Calculated properties

compound; space group; functional; remark; result
CaY4Pd15; P4/mmm; r²SCAN; -; "Bader partial charge averaged over Ca sites 1.33 e; Bader partial charge averaged over Y sites 1.74 e; Bader partial charge averaged over Pd sites -0.55 e"
MgRhGe; Pnma; r²SCAN; metallic, and in good metals electrons carry most of the heat; "bulk-to-shear modulus ratio 2.79; longitudinal sound velocity 5.20 km s⁻¹; transverse speed of sound 2.56 km s⁻¹; mean sound velocity vm 2.87 km s⁻¹; Debye temperature 338 K; minimum lattice thermal conductivity 0.90 W m-1 K-1"
Cd2Cl8Cs3Rb; P-3m1; r2SCAN+rVV10; -; "per-atom electron population of the occupied Cl(3p) states 5.7; occupied Cl 3p band centre relative to the VBM -0.79 eV"
GeRhTe4; Cmc2_1; r2SCAN+rVV10; -; "dNN(Rh–Ge) 2.39 Å; dNN(Rh–Te) 2.66 Å; dNN(Ge–Te) 2.67 Å; shortest Te–Te distance 2.73 Å"
CrKP2S3Se4; C2; r2SCAN+rVV10 shifted to the HSE06 gap; -; "calculated absorption edge offset above Eg 0.06 eV; threshold energy for direct absorption of 10 per micrometer 2.96 eV; direct absorption coefficient at 589 nm 0.00 per μm; ideal PCE at 0.5 μm absorber thickness (direct transitions only) 8.9 %"
AsNaP2Zn4; R-3m; r2SCAN shifted to the HSE06 gap; -; "n(E ⊥ c) at 589 nm 4.08; n (E ∥ c, λ = 589 nm) 3.63"
CaCu3F12Li4; Im-3; r2SCAN+U; -; saturation magnetization 0.18 T
Rb2U3O8(TeO3)2; P-1; r²SCAN; -; "11 component of the elastic stiffness tensor in Voigt notation 123 GPa; 12 component of the elastic stiffness tensor in Voigt notation 19.0 GPa; 13 component of the elastic stiffness tensor in Voigt notation 18.7 GPa; 22 component of the elastic stiffness tensor in Voigt notation 38.2 GPa; 23 component of the elastic stiffness tensor in Voigt notation 23.8 GPa; 33 component of the elastic stiffness tensor in Voigt notation 46.5 GPa"